First-principles data

Compound, Symmetry, Case, Method, Remark, Result
In3Al5PAs7, Pm, "neutral P interstitial, 32-atom cell", DFT-LDA, -, calculated widest band gap in the vicinity of the Fermi level 0.232 eV; calculated electronic gap between occupied and empty levels 0.000 eV
GaBP2, "P-4m2, tetragonal", -, HSE, -, calculated widest band gap in the vicinity of the Fermi level 1.189 eV; calculated electronic gap between occupied and empty levels 1.189 eV
Cd3Zn5S2Te6, "Cm, monoclinic", "neutral O_i, cell size N_atoms = 32", GW (G0W0 from r²SCAN), -, calculated widest band gap in the vicinity of the Fermi level 1.536 eV; calculated electronic gap between occupied and empty levels 1.536 eV
Cd2ZnS2Se, "Cm, monoclinic", -, HSE, -, calculated widest band gap in the vicinity of the Fermi level 1.907 eV; calculated electronic gap between occupied and empty levels 1.907 eV
Sr3Mn2O7, "I4/mmm, tetragonal", -, TPSSh, not the ground state, calculated widest band gap in the vicinity of the Fermi level 0.582 eV; calculated electronic gap between occupied and empty levels 0.582 eV; maximum spin magnetic moment on a single atom 2.674 μB
H6CdI2C2N2O2, P-1, "Si substituting for C, 1 in 4", HSE06+D3(BJ), -, calculated widest band gap in the vicinity of the Fermi level 4.234 eV; calculated electronic gap between occupied and empty levels 4.234 eV
CdInAlSe4, "I-4, tetragonal", "P_Se, on 1 of 20 sublattice sites", DFT-LDA, doubtful, calculated widest band gap in the vicinity of the Fermi level 0.575 eV
Sr2SnO2S2, "C2/m, monoclinic", -, DD-r²SCANH, -, calculated widest band gap in the vicinity of the Fermi level 4.283 eV; calculated electronic gap between occupied and empty levels 4.283 eV
Pb2SO4F2, C2/c, "Cl substituting for F, 1 in 8", r²SCAN, -, calculated widest band gap in the vicinity of the Fermi level 4.152 eV; calculated electronic gap between occupied and empty levels 4.152 eV
AgZn2GaO4, "I-42m, tetragonal", -, r²SCAN+SOC, -, calculated widest band gap in the vicinity of the Fermi level 0.433 eV; calculated electronic gap between occupied and empty levels 0.433 eV
Mg2Zn4S3Se3, Pm, -, r²SCAN, -, calculated widest band gap in the vicinity of the Fermi level 2.460 eV; calculated electronic gap between occupied and empty levels 2.460 eV
LiCaCl3, R3c, "Y substituting for Ca, 1 in 6", r²SCAN+D3(BJ)-ATM, -, calculated widest band gap in the vicinity of the Fermi level 5.484 eV; calculated electronic gap between occupied and empty levels 0.453 eV
Ag3NO3Se, R3c, "Br substituting for Se, 1 in 4", HSE, -, calculated widest band gap in the vicinity of the Fermi level 1.442 eV; calculated electronic gap between occupied and empty levels 0.000 eV; net magnetic moment of the simulation cell (spin only) 0.998 μB; maximum spin magnetic moment on a single atom 0.243 μB
CsK2ScP2O8, "P-3m1, trigonal", "Ca_K, on 1 of 4 sublattice sites", GGA-PBEsol, -, calculated widest band gap in the vicinity of the Fermi level 4.468 eV; calculated electronic gap between occupied and empty levels 0.000 eV
BeHgZn2S4, "R3m, rhombohedral", "Cd_Zn (site 2 of 2), on 1 of 8 sublattice sites", r²SCAN, -, calculated widest band gap in the vicinity of the Fermi level 1.365 eV; calculated electronic gap between occupied and empty levels 1.365 eV
Ga7AlP2As6, "R3m, rhombohedral", "Ge_Ga (site 6 of 7), on 1 of 21 sublattice sites", SOGGA, -, calculated widest band gap in the vicinity of the Fermi level 0.479 eV; calculated electronic gap between occupied and empty levels 0.000 eV